Simulation summary

## amorphous In-Zn-O with In:Zn = 1:1, O atom (bonded to 3 In and 1 Zn; 3.51 Å from the defect) at interstitial H (charge -1; as a hydroxyl; nearest metals Zn at 2.7 Å, In at 2.7 Å, In at 2.8 Å, Zn at 2.8 Å and In at 3.0 Å)
HSE06 on r²SCAN geometries results
remark: such values missed their lab check; a learned potential made the glass; it may ionize in a larger cell; metals trap two of the electrons, and in HSE06 such forms are almost never as stable as charge +1; includes a lasting rearrangement of the glass
¹⁷O quadrupole coupling C_Q (eQV_zz/h): 2.52 MHz

## amorphous In-Ga-Zn-O (In:Ga:Zn = 2:1:1), O atom (bonded to 2 In and 1 Zn; 2.95 Å from the defect) at an O vacancy holding one H (charge +1; as H on metal; the missing O was bonded to 3 In and 1 Zn; nearest metals In at 1.9 Å, In at 2.2 Å, In at 2.3 Å, Ga at 3.5 Å and Zn at 3.5 Å)
LAK on r²SCAN geometries results
remark: such values missed their lab check; a learned potential made the glass; includes a lasting rearrangement of the glass
¹⁷O quadrupole coupling C_Q (eQV_zz/h): 2.66 MHz

## a-InGaZnO$_4$ (low density, 5.24 g/cc), O atom (bonded to 2 Ga and 1 Zn at 1.84 to 2.04 Å), defect-free, melt-quenched sample 4
r2SCAN results
remark: such values missed their lab check; a learned potential made the glass
¹⁷O quadrupole coupling C_Q (eQV_zz/h): 6.11 MHz
quadrupolar asymmetry parameter η$_Q$: 0.29

## amorphous Ga-Zn oxide (Ga:Zn = 2:1), O atom (bonded to 2 Ga and 1 Zn; 2.45 Å from the defect) at interstitial H (charge -1; as a hydroxyl; nearest metals Ga at 2.4 Å, Ga at 2.4 Å, Ga at 2.5 Å, Ga at 2.5 Å and Ga at 2.6 Å)
r2SCAN results
remark: such values missed their lab check; a learned potential made the glass; metals trap two of the electrons, and in HSE06 such forms are almost never as stable as charge +1
¹⁷O quadrupole coupling C_Q (eQV_zz/h): 5.86 MHz
quadrupolar asymmetry parameter η$_Q$: 0.69

## amorphous In-Ga-Zn oxide (In:Ga:Zn = 4:2:3), O atom (bonded to 2 In and 2 Zn; 3.18 Å from the defect) at interstitial H (charge +1; as a hydroxyl; nearest metals Zn at 2.3 Å, In at 2.6 Å, In at 2.6 Å, Zn at 2.6 Å and In at 3.0 Å)
HSE06 on r²SCAN geometries results
remark: such values missed their lab check; a learned potential made the glass; the structure isn't a minimum in HSE06; includes a lasting rearrangement of the glass
¹⁷O quadrupole coupling C_Q (eQV_zz/h): -2.95 MHz

## amorphous In-Ga-O with In:Ga = 1:2, O atom (bonded to 2 In and 2 Ga; 2.49 Å from the defect) at interstitial H (charge -1; as a hydroxyl; nearest metals Ga at 2.3 Å, Ga at 2.5 Å, In at 2.7 Å, Ga at 2.9 Å and In at 3.1 Å)
LAK on r²SCAN geometries results
remark: such values missed their lab check; a learned potential made the glass; metals trap two of the electrons, and in HSE06 such forms are almost never as stable as charge +1
¹⁷O quadrupole coupling C_Q (eQV_zz/h): 3.34 MHz

## amorphous In-Ga-Zn oxide (In:Ga:Zn = 3:1:1), O atom (bonded to 3 In and 1 Ga; 3.73 Å from the defect) at an O vacancy holding one H (charge +1; as H on metal; the missing O was bonded to 3 In and 1 Ga; nearest metals Ga at 2.0 Å, In at 2.3 Å, In at 2.4 Å, In at 2.5 Å and In at 2.9 Å)
r2SCAN results
remark: such values missed their lab check; a learned potential made the glass
¹⁷O quadrupole coupling C_Q (eQV_zz/h): 1.79 MHz
quadrupolar asymmetry parameter η$_Q$: 0.25

## amorphous In-Ga-Zn oxide (In:Ga:Zn = 1:2:1), O atom (bonded to 1 In and 3 Zn at 1.94 to 2.37 Å), defect-free, quenched sample 2
r²SCAN with semicore states results
remark: such values missed their lab check; a learned potential made the glass
¹⁷O quadrupole coupling C_Q (eQV_zz/h): -2.97 MHz